DFT results

At the DFT-LDA level, trigonal Sc3Sb2Te [P-3m1] (same cell size and shape as Y3Sb2Te) shows a mean density of states in a window of roughly ±0.2 eV centred on EF of 0.433 states/eV per atom.

According to HSEsol, monoclinic Sr2AuBiO6 [C2/m] has a calculated minimum direct band gap of 2.961 eV and a mh* (harmonic average over directions) of 2.171 m_e.

At the DFT (PBEsol) level, orthorhombic Fe3CoNi8 [Cmmm] (biaxially strained by +0.5% in the (001) plane) shows a magnetic moment per atom of 1.25 Bohr magnetons per atom.

At the MACE-MPA-0 (machine-learned potential) level, orthorhombic Ta3NiGe2Si2 [Pmm2] (remark: doubtful: it relaxed to a cell whose proportions differ from the given one's by over 8%) shows a bulk modulus B of 171 GPa.